Formula; Space group; System; Functional; Result
CeIr₂; Fd-3m; (100) surface, outermost layer a half-occupied layer of Ce, subsurface 2 Ir; r2SCAN meta-GGA; atom-projected moment m of the Ce atoms closest to the surface 0.70 μ_B
CaV4O10; Aem2; (100) surface, ending in half a plane of O over VO; r2SCAN meta-GGA; atom-projected moment m of the V atoms closest to the surface 0.15 μ_B
rhodonite (CaMn₄Si₅O₁₅); -; (100) surface, outermost layer MnO, subsurface O; r2SCAN+U; atom-projected moment m of the Mn atoms closest to the surface 3.88 μ_B
alpha-V₅As₃; -; (101) surface, outermost layer V, subsurface As; r2SCAN meta-GGA; atom-projected moment m of the V atoms closest to the surface 1.71 μ_B
D019 MoCo₃; -; (10-11) surface, outermost layer MoCo, subsurface 2 Co; r2SCAN meta-GGA; atom-projected moment m of the Co atoms closest to the surface 1.67 μ_B
YCrS3; Pnma; (121) surface, ending in 3 S over S; r2SCAN meta-GGA; atom-projected moment m of the Cr atoms closest to the surface 2.67 μ_B
GaMoO4; I41md; (110) surface, ending in half a plane of O over half a plane of O, GaMo, 2 O, 2 O and GaMo; r2SCAN+U; atom-projected moment m of the Mo atoms closest to the surface 0.46 μ_B
Ti₃VC₃; Cmcm; (001) surface, outermost layer Ti₃VC₃, subsurface Ti₃VC₃; r2SCAN meta-GGA; atom-projected moment m of the V atoms closest to the surface 0.65 μ_B
Ni; Fm-3m; (110) surface, ending in half a plane of Ni over Ni; r2SCAN meta-GGA; atom-projected moment m of the Ni atoms closest to the surface 0.84 μ_B
AgTa₂F₁₂; P-1; (101) surface, outermost layer 2 F, subsurface F; r2SCAN+rVV10; atom-projected moment m of the Ag atoms closest to the surface 0.61 μ_B
Y₄Co₂InGe₄; C2/m; (010) surface, outermost layer Y₄Co₂InGe₄, subsurface Y₄Co₂InGe₄; r2SCAN meta-GGA; atom-projected moment m of the Co atoms closest to the surface 1.33 μ_B
BaCr2As2; I4/mmm; (101) surface, ending in As over Cr; r2SCAN meta-GGA; atom-projected moment m of the Cr atoms closest to the surface 3.22 μ_B